First-principles data

1. Fm-3m BaF2(110) on I-42m Cu2ZnSiTe4(110): r2SCAN+rVV10 with HSE06 band edges valence offset (film less substrate) -4.98 eV, conduction offset (film less substrate) 2.97 eV
2. TiSi(210)–Pd(111) interface: r2SCAN+rVV10 (remark: this method failed its lab check) work of separation 4.13 J/m², work of adhesion (at most twice the metal's surface energy) 3.78 J/m², contact angle 0 degrees